DFT results

The (100) surface plane of AgAu$_{3}$ in I4/mmm, #139 (film thickness 6.1 Å) was studied in r2SCAN, where its mean nearest-neighbour distance equals 2.857 angstrom, its separation of the film's two opposite outermost atomic planes equals 4.109 angstrom and its shortest nearest-neighbor distance equals 2.828 angstrom.
The (11$\bar{2}$0) surface plane of BiMnCsCl$_{6}$ in P312, #149 (film thickness 13.7 Å) was studied in r2SCAN+rVV10, where its maximum spin magnetic moment on a single atom equals 4.552 Bohr magnetons.
RhKRb$_{2}$Cl$_{6}$ in P$\bar{3}$m1, #164 was studied in PBEsol, where its calculated direct gap E$_{g}$,dir equals 1.801 eV.
Selenium-site arsenic (As$_\text{Se}$) in BSeS in P$\bar{1}$, #2 (1 in every 12 substituted) was studied in HSE12s, where its calculated largest energy gap near the Fermi level equals 1.196 eV, its calculated energy gap between occupied and unoccupied states equals 1.194 eV, its net μ$_{spin}$ per cell equals 1 Bohr magnetons and its maximum spin magnetic moment on a single atom equals 0.223 Bohr magnetons.
Within rev-vdW-DF2, the (100) surface plane of Rh$_{2}$YB$_{2}$C in I4/mmm, #139 (film thickness 5.6 Å) is found to have a density of states within about 0.2 eV of the Fermi energy of 0.401 states/eV per atom.
The (101) surface plane of Ni$_{4}$CaSi$_{2}$ in I4/mcm, #140 (film thickness 7.6 Å) was studied in r2SCAN, where its work function φ equals 3.80 eV.
The (001) surface plane of Au$_{2}$Mg$_{4}$Ca in P4$_{2}$/mnm, #136 (film thickness 8.9 Å) was studied in PBEsol, where its density of states within about 0.2 eV of the Fermi energy equals 0.358 states/eV per atom.
Within GW (G₀W₀@r2SCAN), silver-site sodium (Na$_\text{Ag}$) in chalcopyrite InAgSe$_{2}$ (1 in every 8 substituted) is found to have a calculated largest energy gap near the Fermi level of 0.647 eV and a calculated energy gap between occupied and unoccupied states of 0.647 eV. In the lab, undoped InAgSe2 (chalcopyrite, I-42d) shows a band gap of 1.2 eV (direct).
Within PBEsol, the (010) surface of Sr2InReO6 in P21/c (8.6 Å film) is found to have a magnetic moment per atom of 0.20 Bohr magnetons per atom.
Niobium-site cadmium (Cd$_\text{Nb}$) (7-fold site) in Nb$_{3}$B$_{4}$ in C2/m, #12 (1 in every 15 substituted) was studied in r2SCAN+SOC, where its density of states within about 0.4 eV of the Fermi energy equals 0.247 states/eV per atom.
The (101) surface plane of Cu$_{4}$Ni$_{2}$Y in I4/mmm, #139 (film thickness 11.3 Å) was studied in mBEEF, where its density of states within about 0.2 eV of the Fermi energy equals 0.543 states/eV per atom.
Within HSE06+D3, LaHBr2 in P63/mmc is found to have a calculated bandgap energy of 5.02 eV.